DFT results

Task: estimate the r2SCAN + Landauer transport result for the asymmetric (9 -1 2)/(0 1 -5) grain boundary with a misorientation of 91° in C11b MoSi2 (remark: this method missed its lab check on pure metals' clean boundaries; sensitive to the cell, as the crystal has few channels).
Answer: specific resistance 22.2 fΩ m², mean electron reflection probability for incidence from the (9 -1 2) grain 70.5 %, mean electron reflection probability for incidence from the (0 1 -5) grain 75.5 % and Landauer G/A 0.03293 ×10¹⁵ S/m²

Q: What does PBEsol + Landauer transport give for the Σ3 (552)/(112)[1-10] asymmetric tilt grain boundary in CsCl-type NiAl (remark: the same calculation in r2SCAN missed its lab check on pure metals' clean boundaries; a lower structure may exist)?
A: The specific resistance is 0.711 fΩ m², the mean electron reflection probability for incidence from the (552) grain is 43.0 %, the mean electron reflection probability for incidence from the (112) grain is 42.6 % and the Landauer G/A is 0.6025 ×10¹⁵ S/m².

Task: estimate the PBEsol + Landauer transport result for the bcc W(110) / Mo-terminated A15 Mo3Si(001) junction (listed from the bottom up, matched at 20:6 surface cells, strained by up to 1.7%, each crystal's close-packed rows turned from the last one's by 10°) (remark: the same calculation in r2SCAN missed its lab check on sharp joins of pure metals; an idealized interface; may not be converged; a lower structure may exist).
Answer: specific resistance 1.69 fΩ m², average probability that an electron coming from the lower W is reflected 61.6 %, R̄ for electrons incident from the upper Mo3Si 56.2 % and Landauer G/A 0.3476 ×10¹⁵ S/m²

Q: What does r2SCAN + Landauer transport give for the asymmetric 40.5° grain boundary (5 -14 3)/(-5 -13 6) (Σ23) in bcc Mo (remark: this method missed its lab check)?
A: The specific resistance is 0.926 fΩ m², the mean electron reflection probability for incidence from the (5 -14 3) grain is 53.4 %, the mean electron reflection probability for incidence from the (-5 -13 6) grain is 52.7 % and the Landauer G/A is 0.5724 ×10¹⁵ S/m².

Q: What does PBEsol with spin–orbit coupling + Landauer transport give for the Σ51 (551)[1-10] symmetric tilt grain boundary in rock-salt TaC (remark: the same calculation in r2SCAN missed its lab check on pure metals' clean boundaries)?
A: The specific resistance is 0.902 fΩ m², the mean electron reflection probability is 49.5 % and the Landauer G/A is 0.5487 ×10¹⁵ S/m².

Q: What does LAK + Landauer transport give for the asymmetric 46.8° grain boundary (1 -12 8)/(14 -3 2) (Σ19) in fcc Rh (remark: the same calculation in r2SCAN missed its lab check)?
A: The specific resistance is 0.317 fΩ m², the mean electron reflection probability for incidence from the (1 -12 8) grain is 42.6 %, the mean electron reflection probability for incidence from the (14 -3 2) grain is 43.4 % and the Landauer G/A is 1.355 ×10¹⁵ S/m².

Q: What does LAK + Landauer transport give for Cu substituting for Al at the asymmetric 31° grain boundary (-5 -3 4)/(-3 2 1) in θ-CuAl2 (lowest arrangement found, 7.25 antisite atoms per nm²) (remark: the same calculation in r2SCAN missed its lab check on pure metals' clean boundaries; may depend on the cell's size)?
A: The specific resistance is 1.39 fΩ m², the mean electron reflection probability for incidence from the (-5 -3 4) grain is 57.0 %, the mean electron reflection probability for incidence from the (-3 2 1) grain is 55.6 % and the Landauer G/A is 0.4059 ×10¹⁵ S/m².

Q: What does LDA + Landauer transport give for the Σ5 (430)/(100)[001] asymmetric tilt grain boundary in fluorite CoSi2 (remark: the same calculation in r2SCAN missed its lab check on pure metals' clean boundaries; its magnetic state is unsure)?
A: The specific resistance is 2.48 fΩ m², the mean electron reflection probability is 66.7 % and the Landauer G/A is 0.2691 ×10¹⁵ S/m².

Q: What does LAK + Landauer transport give for the fcc Rh(111) / 4 atomic planes of CsCl-type NiAl(110) / fcc Rh(111) junction (listed from the bottom up, matched at 13:7:13 surface cells, strained by up to 1%, close-packed rows parallel, the two leads twinned) (remark: the same calculation in r2SCAN missed its lab check on sharp joins of pure metals; an idealized interface)?
A: The specific resistance is 1.09 fΩ m², the mean electron reflection probability is 70.8 % and the Landauer G/A is 0.6515 ×10¹⁵ S/m².

Task: estimate the PBEsol + Landauer transport result for the (552)_1/(-1-12)_2 asymmetrical tilt boundary (Σ = 9, [1-10] axis) in f.c.c. copper (remark: the same calculation in r2SCAN missed its lab check; may depend on the cell's size; the boundary changed form in its last relaxation).
Answer: specific resistance 0.183 fΩ m², mean electron reflection probability for incidence from the (552) grain 18.1 %, mean electron reflection probability for incidence from the (-1-12) grain 16.5 % and Landauer G/A 0.9428 ×10¹⁵ S/m²

Q: What does PBEsol with spin–orbit coupling + Landauer transport give for the bcc W(110) / 7 F atoms per nm² / bcc W(110) junction (listed from the bottom up, close-packed rows parallel) (remark: the same calculation in r2SCAN missed its lab check on sharp joins of pure metals; an idealized interface)?
A: The specific resistance is 1.27 fΩ m², the mean electron reflection probability is 48.7 % and the Landauer G/A is 0.3829 ×10¹⁵ S/m².

Task: estimate the PBEsol + Landauer transport result for the hcp Ru(0001) / Al-terminated θ-CuAl2(110) junction (listed from the bottom up, matched at 3:1 surface cells, strained by up to 2.3%, close-packed rows parallel) (remark: the same calculation in r2SCAN missed its lab check on sharp joins of pure metals; an idealized interface).
Answer: specific resistance 1.76 fΩ m², average probability that an electron coming from the lower Ru is reflected 76.7 %, R̄ for electrons incident from the upper CuAl2 58.2 % and Landauer G/A 0.3840 ×10¹⁵ S/m²